First-principles data

CH₂CH₂I* on F-precovered Ir(111), 11.6 F nm⁻², cell cross-section 1.03 nm^2 by rev-vdW-DF2 -> q_ads (Bader) 0.68 e, change in surface work function after adsorption -1.51 eV, harmonic ν_max of the adsorbate 3012 cm-1
AlH(CH₃) adsorbed on an Al/Ni-terminated NiAl(110) slab already carrying 1.2 iPr-dad per nm², 1.64 nm² cell, iPr-dad: 1,4-diisopropyl-1,4-diazabutadiene by rev-vdW-DF2 -> q_ads (Bader) 0.82 e, change in surface work function after adsorption 0.01 eV, harmonic ν_max of the adsorbate 2999 cm-1
SiOC(CH3)(CHC(CH3)(O)) adsorbed on Rh(100) by rev-vdW-DF2 -> q_ads (Bader) 0.28 e, ΔΦ upon adsorption (1 adsorbate per 1.16 nm²) -0.59 eV, harmonic ν_max of the adsorbate 3066 cm-1
(CH₃)₂NNH₂* on O-precovered Mo(110), 10.7 O nm⁻², cell cross-section 1.12 nm^2 by rev-vdW-DF2 (remark: the layer rearranges into a higher form than its reference, and a lower one may exist; the layer has a lower arrangement that the search missed) -> q_ads (Bader) 0.21 e, change in surface work function after adsorption -1.42 eV, harmonic ν_max of the adsorbate 3321 cm-1
C2H2 adsorbed on Si-terminated Mo3Si(110) precovered with 17.7 Si per nm², 1.35 nm² cell by rev-vdW-DF2 (remark: the search may have missed a lower arrangement of the layer) -> q_ads (Bader) -1.36 e, change in surface work function after adsorption -0.19 eV, harmonic ν_max of the adsorbate 3018 cm-1
CN on Al-terminated ZrAl₃(110) with the ZrAl₃-type (D0₂₃) structure by rev-vdW-DF2 -> q_ads (Bader) -1.14 e, ΔΦ upon adsorption (1 adsorbate per 1.47 nm²) 0.18 eV, harmonic ν_max of the adsorbate 1946 cm-1
RhF₆ on Si-terminated MnP-type RhSi(011) (cell axes b < a < c) pre-covered with 20.2 Rh/nm², cell cross-section 1.58 nm^2 by rev-vdW-DF2 (remark: an adsorbed state may be short-lived) -> q_ads (Bader) -1.75 e, change in surface work function after adsorption 1.36 eV, harmonic ν_max of the adsorbate 601 cm-1
Al(CH₃)₃* on Cl-precovered Ru(0001), 5.9 Cl nm⁻², cell cross-section 1.02 nm^2 by rev-vdW-DF2 -> q_ads (Bader) 0.56 e, change in surface work function after adsorption -0.13 eV, harmonic ν_max of the adsorbate 3029 cm-1